First-principles data

Q: What does r²SCAN with HSE06's shift give for amorphous Sb34Ge28Te38 (remark: a learned potential made the glass; this method failed a lab check: Tauc gap, between like materials)?
A: The calculated Tauc gap is 0.307 eV.

Q: What does r²SCAN with HSE06's shift give for amorphous Si63Ca32Y5 oxynitride with 47% N (remark: a learned potential made the glass)?
A: The calculated Tauc gap is 4.80 eV and the refractive index at 633 nm is 1.860.

Task: estimate the r²SCAN with HSE06's shift result for non-crystalline Ge0.5Si0.11S0.39 (remark: a learned potential made the glass; this method failed a lab check: Tauc gap, between like materials).
Answer: calculated Tauc gap 0.897 eV

Q: What does r²SCAN with HSE06's shift give for amorphous aluminum germanium tellurium oxide (Al/(Al+Ge+Te) = 0.23, Ge/(Al+Ge+Te) = 0.17) (remark: a learned potential made the glass)?
A: The calculated Tauc gap is 3.86 eV and the refractive index at 633 nm is 1.980.